DFT results

formula & system & theory & remark & standard Gibbs energy change (ΔG°, 25 °C) [kJ mol⁻¹] \\
\hline
aqueous conversion of [Ce(C7H4O3)(H2O)6]⁺ (square antiprismatic, doublet, ligand bound by 1 carboxyl O and 1 phenolic O) to [Ce(C7H4O3)(H2O)5]⁺ (capped trigonal prismatic, doublet, ligand bound by 1 carboxyl O and 1 phenolic O) & balanced by liquid water; ligand, in any protonation state: salicylate & ωB97M-V/SMD//B3LYP-D4 with no outer waters & not checked against measurements & -0.2 \\